Calculated properties

Formula; System; Functional; Remark; Si 2p3/2 core ionization energy (relative to the vacuum level of the surface with no adsorbate, calibrated using one experimental peak) [eV]; Si 2p3/2 binding energy shift relative to the substrate peak [eV]; Si 2p3/2 initial-state shift vs. the substrate line [eV]; Final-state contribution to the Si 2p3/2 core-level shift relative to the substrate peak [eV]
bare (0001)-oriented β-Si3N4 surface; "surface Si atom (bonded to 3 N, and to C of the adsorbate; 0.1 Å below the adsorbate-free surface's top heavy atom) beside reacted C2H6 (split into C2H5 (on Si) and H (on N)), θ = 0.67 nm⁻²"; r2SCAN ΔSCF on r2SCAN+rVV10 geometries; "its lab check passed, but had no case like this; the surface is metastable, as it has a lower form; other products may be lower"; 105.90; -0.90; -0.93; 0.03